Computed values

| Compound | System | Method | Remark | Result |
|---|---|---|---|---|
| pristine (101) facet of anatase TiO$_2$ | C atom (in C6H18HfN3; bonded to 3 H and N; one of 6 alike) of the adsorbed product of the step Hf(NMe2)4 → Hf(NMe2)3* + NMe2*, θ = 0.86 nm⁻² | HSE06 ΔSCF on r2SCAN+rVV10 geometries | its lab check passed, but had no case like this; the product may have lower forms | carbon 1s ionisation energy referred to the adsorbate-free surface's vacuum level after calibration against a single measured line 290.77 eV |
| a-In-Zn-O (cation ratio In:Zn = 1:2) | O atom (neighbours Zn at 2.02 Å (which has 4 O), Zn at 2.06 Å (4 O), Zn at 2.09 Å (4 O), In at 2.12 Å (5 O); 2.34 Å from the defect) at an O vacancy (charge +2; the missing O was bonded to 3 In and 2 Zn; nearest metals Zn at 2.2 Å, In at 2.4 Å, In at 2.4 Å, Zn at 2.4 Å and In at 2.6 Å) | LAK ΔSCF on r2SCAN geometries | not checked against measurements; a learned potential made the glass; without the cell's charged background, about 0.2 eV higher per unit of positive charge | XPS chemical shift ΔE$_b$ of the O 1s level relative to its mean in the defect-free film 0.56 eV |
| solid Cu(C9H13N2)2 (C9H13N2 has SMILES C(=C1CCC[N-]1)C1=NCCC1) | molecular crystal, space group C2/c, 4 formula units per primitive cell | rev-vdW-DF2 | this method missed its lab check on differences between like compounds; this functional's sublimation energies depend on the pseudopotentials | energy of sublimation in the static-lattice approximation 143.2 kJ mol⁻¹; sublimation enthalpy at 298 K from the static energy with a −2RT correction 138.2 kJ mol⁻¹; static sublimation energy without molecular relaxation 145.2 kJ mol⁻¹; molecular relaxation energy (gas-phase minimum minus isolated molecule at its crystal geometry) -2.0 kJ mol⁻¹ |
| (110)-oriented silicon with hydrogen surface termination outside the reaction site | band of the umbrella of GeH3 bonded to Ge (one mode per cell) at the reacting site before the step GeH3* → GeH* + H2(g) (at two bonded surface atoms (Ge-GeH3 and Ge-H)), 1.3 nm² per periodic cell | r2SCAN+rVV10 | not checked against measurements; this method's intensities are noisy on Si and Ge, and weak ones by twofold or more | per-cell infrared absorption intensity for light polarized normal to the surface 91 km/mol |